Simulation summary

CH3 adspecies on the Si termination of NiSi2(111) | RPBE//rev-vdW-DF2 (remark: the same calculation in rev-vdW-DF2 missed its lab check) | chemisorption or physisorption energy (negative if bound): -2.29 eV | formation energy (reference species: CH4(g), H2(g)): 0.08 eV
orthorhombic TiSi2 [Fddd], Mo_Ti center, with a the shortest axis and c the longest | RPBE (remark: not checked against measurements) | formation energy relative to the most stable Mo site in the extreme Ti-rich limit, where a native defect has zero formation energy: 0.00 eV | formation energy relative to the most stable Mo site in the extreme Si-rich limit, where a native defect has zero formation energy: 0.00 eV | relative formation energy of Mo (most stable site = 0) at chemical potentials midway between the two limits: 0.00 eV